Calculated properties

Task: estimate the DFT (r2SCAN) result for Al4 Ce1 Ir1 Si2 [P4/mmm, tetragonal].
Answer: mean Bader basin volume (Ce) 21.2 Å³, mean Bader basin volume (Ir) 40.3 Å³, mean Bader basin volume (Al) 7.2 Å³ and mean Bader basin volume (Si) 26.7 Å³

Task: estimate the DFT (r2SCAN) result for ZrCoGa2 [I4mm].
Answer: mean Bader basin volume (Zr) 14.0 Å³, mean Bader basin volume (Co) 14.8 Å³ and mean Bader basin volume (Ga) 15.9 Å³

Task: estimate the DFT (r2SCAN) result for As4 Au1 [P2$_{1}$/c, monoclinic].
Answer: mean Bader basin volume (Au) 23.1 Å³ and mean Bader basin volume (As) 22.5 Å³

Task: estimate the r2SCAN+rVV10 result for KLaI4 [P2/m].
Answer: mean Bader basin volume (K) 22.6 Å³, mean Bader basin volume (La) 23.4 Å³ and mean Bader basin volume (I) 56.0 Å³

Task: estimate the DFT (r2SCAN) result for ordered Hf$_{0.5}$Ti$_{0.5}$Cr$_{2}$ [F-43m, cubic].
Answer: mean Bader basin volume (Hf) 14.0 Å³, mean Bader basin volume (Ti) 10.6 Å³ and mean Bader basin volume (Cr) 14.8 Å³

Task: estimate the r2SCAN+rVV10 result for CuTaS3 [P21/m].
Answer: mean Bader basin volume (Cu) 12.7 Å³, mean Bader basin volume (Ta) 12.2 Å³ and mean Bader basin volume (S) 25.1 Å³

Q: What does DFT (r2SCAN) give for Nb2 V1 Zn1 [P4/mmm, tetragonal]?
A: The mean Bader basin volume (Nb) is 17.2 Å³, the mean Bader basin volume (V) is 12.8 Å³ and the mean Bader basin volume (Zn) is 16.0 Å³.

Q: What does DFT (r2SCAN) give for Y2Ru2Si2C [C2/m]?
A: The mean Bader basin volume (Y) is 14.9 Å³, the mean Bader basin volume (Ru) is 19.6 Å³, the mean Bader basin volume (Si) is 17.9 Å³ and the mean Bader basin volume (C) is 12.6 Å³.

Q: What does DFT (r2SCAN) give for CaHg4F12 [I4/mmm]?
A: The mean Bader basin volume (Ca) is 11.6 Å³, the mean Bader basin volume (Hg) is 17.5 Å³ and the mean Bader basin volume (F) is 15.5 Å³.

Task: estimate the DFT (r2SCAN) result for EuCmV$_{2}$O$_{8}$ [I-4m2, tetragonal].
Answer: mean Bader basin volume (Eu) 14.7 Å³, mean Bader basin volume (Cm) 16.3 Å³, mean Bader basin volume (V) 7.5 Å³ and mean Bader basin volume (O) 15.4 Å³

Q: What does DFT (r2SCAN) give for B3 Sc1 Ti1 [Cmcm, orthorhombic]?
A: The mean Bader basin volume (Sc) is 9.0 Å³, the mean Bader basin volume (Ti) is 10.0 Å³ and the mean Bader basin volume (B) is 10.7 Å³.

Task: estimate the r2SCAN+rVV10 result for C7H12ClNO3S [P-1].
Answer: mean Bader basin volume (C) 9.2 Å³, mean Bader basin volume (H) 4.6 Å³, mean Bader basin volume (O) 17.3 Å³, mean Bader basin volume (N) 13.3 Å³, mean Bader basin volume (S) 24.9 Å³ and mean Bader basin volume (Cl) 33.3 Å³

Task: estimate the r2SCAN+rVV10 result for ordered WTe$_{0.5}$Se$_{0.5}$S [P3m1, trigonal].
Answer: mean Bader basin volume (W) 14.1 Å³, mean Bader basin volume (Te) 26.7 Å³, mean Bader basin volume (Se) 23.7 Å³ and mean Bader basin volume (S) 22.0 Å³

Q: What does DFT (r2SCAN) give for Ir1 Rh5 Y6 [Cmmm, orthorhombic]?
A: The mean Bader basin volume (Y) is 14.4 Å³, the mean Bader basin volume (Rh) is 25.0 Å³ and the mean Bader basin volume (Ir) is 27.8 Å³.

Task: estimate the DFT (r2SCAN) result for Lu2Ir2O7 [Fd-3m].
Answer: mean Bader basin volume (Lu) 11.6 Å³, mean Bader basin volume (Ir) 12.6 Å³ and mean Bader basin volume (O) 11.3 Å³

Task: estimate the DFT (r2SCAN) result for P1 Sb1 Sc4 Te2 [P2/m, monoclinic].
Answer: mean Bader basin volume (Sc) 12.0 Å³, mean Bader basin volume (Sb) 36.6 Å³, mean Bader basin volume (P) 30.3 Å³ and mean Bader basin volume (Te) 37.8 Å³

Q: What does DFT (r2SCAN) give for Sr2Ir3InSn4 [P-4m2]?
A: The mean Bader basin volume (Sr) is 19.1 Å³, the mean Bader basin volume (Ir) is 28.1 Å³, the mean Bader basin volume (In) is 22.2 Å³ and the mean Bader basin volume (Sn) is 22.4 Å³.

Task: estimate the r2SCAN+U result for Ni1 O6 Pb1 Se2 [Cmc2$_{1}$, orthorhombic].
Answer: mean Bader basin volume (Pb) 21.7 Å³, mean Bader basin volume (Ni) 9.1 Å³, mean Bader basin volume (Se) 14.8 Å³ and mean Bader basin volume (O) 13.9 Å³

Q: What does r2SCAN+rVV10 give for Cl1 S2 Tl1 Zr1 [P2$_{1}$/m, monoclinic]?
A: The mean Bader basin volume (Tl) is 29.1 Å³, the mean Bader basin volume (Zr) is 12.3 Å³, the mean Bader basin volume (S) is 27.8 Å³ and the mean Bader basin volume (Cl) is 31.0 Å³.

Q: What does DFT (r2SCAN) give for Al1 Au1 Ca1 Ga2 [Imm2, orthorhombic]?
A: The mean Bader basin volume (Ca) is 14.1 Å³, the mean Bader basin volume (Au) is 30.7 Å³, the mean Bader basin volume (Ga) is 21.3 Å³ and the mean Bader basin volume (Al) is 10.8 Å³.

Task: estimate the r2SCAN+rVV10 result for KCmTe$_{4}$ [P4/nbm, tetragonal].
Answer: mean Bader basin volume (K) 22.2 Å³, mean Bader basin volume (Cm) 21.5 Å³ and mean Bader basin volume (Te) 40.3 Å³

Task: estimate the r2SCAN+rVV10 result for Ag1 Fr1 Mg1 S2 [Cmme, orthorhombic].
Answer: mean Bader basin volume (Fr) 40.4 Å³, mean Bader basin volume (Ag) 23.5 Å³, mean Bader basin volume (Mg) 6.1 Å³ and mean Bader basin volume (S) 33.7 Å³

Q: What does DFT (r2SCAN) give for Lu1 Na2 O8 P1 W1 [Ibca, orthorhombic]?
A: The mean Bader basin volume (Na) is 9.7 Å³, the mean Bader basin volume (Lu) is 11.2 Å³, the mean Bader basin volume (W) is 11.7 Å³, the mean Bader basin volume (P) is 2.7 Å³ and the mean Bader basin volume (O) is 17.0 Å³.

Task: estimate the r2SCAN+rVV10 result for Cs2 Pb2 Se6 U1 [C2/m, monoclinic].
Answer: mean Bader basin volume (Cs) 39.0 Å³, mean Bader basin volume (Pb) 26.2 Å³, mean Bader basin volume (U) 18.9 Å³ and mean Bader basin volume (Se) 37.4 Å³